[PBEsol] NH2/NH-terminated β-Si3N4(0001) (6.0 NH2 nm⁻², 6.0 NH nm⁻²), band of the antisymmetric N-H stretch of weakly hydrogen-bonded NH2 bonded to Si (9 modes per cell), supercell cross-section 1.5 nm² (remark: not checked against measurements; rough, from few k-points): IIR per cell (in-plane, x + y) = 310 km/mol
[rev-vdW-DF2] amorphous SiO2 with 4.1 OH per nm², band of the symmetric N-C stretch of CH3 bonded to N (mixed with the rock of CH3 bonded to N; one mode per cell) at the reacting site after the step O-H* + SiMe3(NMe2) → O-SiMe2(NMe2)* + CH4, 1.5 nm² cell (remark: not checked against measurements; one small patch, and a learned potential made the glass; the product may have lower forms): IR intensity per cell from the dynamic dipole normal to the surface = 1.4 km/mol
[r2SCAN+rVV10] clean Si(001)-2×1, band of the wag of H bonded to two Si (mixed with the rock of SiH2 bonded to Ge and Si; wag of SiH2 bonded to Si; one mode per cell) at the reacting site after the step Si2H6(g) → Si2H5* + H* (at the two atoms of one dimer (bare Si and bare Ge)), 2.4 nm² cell (remark: not checked against measurements; this method's intensities are noisy on Si and Ge, and weak ones by twofold or more; the product may have lower forms): IR intensity per cell from the dynamic dipole normal to the surface = 2.3 km/mol
[PBEsol] amorphous HfO2 with 6.7 OH/nm², band of the bend of OH bonded to Hf (mixed with the bend of OH bonded to two Hf; the lower in wavenumber of 2 such; one mode per cell), supercell cross-section 1.2 nm² (remark: not checked against measurements; one small patch, and a learned potential made the glass; rough, from few k-points): IIR per cell (in-plane, x + y) = 84 km/mol
[r2SCAN+rVV10] bare Cu(111), band of the N-H stretch of NH bonded to C and two Cu (one mode per cell) at the reacting site after the step aniline → NHPh* + H* (aniline dissociates at a bond to H), 0.9 nm² cell (remark: not checked against measurements; the product may have lower forms): IR intensity per cell from the dynamic dipole normal to the surface = 3.2 km/mol
[PBEsol] (OH + H)/Ge(100)-(2×1) with one pair on every dimer and all pairs oriented alike along the row, band of the C-H stretch of CH2 bonded to C and N (the higher in wavenumber of 2 such; one mode per cell) at the reacting site after the step O-H* + Hf(NEtMe)4 → O-Hf(NEtMe)3* + HNEtMe, supercell cross-section 1.3 nm² (remark: not checked against measurements; the product may have lower forms; rough, from few k-points): IIR per cell (in-plane, x + y) = 8.4 km/mol
[PBEsol] α-Al2O3(0001) (hydroxylated, bridging OH: 15.3 nm⁻²), band of the O-H stretch of hydrogen-bonded OH bonded to two Al (one mode per cell) at the reacting site after the step O-MoF5* + H2O → O-MoF4(OH)* + HF (earlier: MoF6 binds at O-H and loses F as HF), supercell cross-section 1.4 nm² (remark: not checked against measurements; the product may have lower forms): IR intensity per cell from the dynamic dipole normal to the surface = 110 km/mol
[r2SCAN+rVV10] bare Ru(0001) surface, band of the in-plane vibration of H bonded to three Ru (4 modes per cell) at the reacting site after the step H2 → H* + H* (H2 dissociates at a bond to H), supercell cross-section 1.0 nm² (remark: not checked against measurements; the product may have lower forms): IR intensity per cell from the dynamic dipole normal to the surface = 0.0 km/mol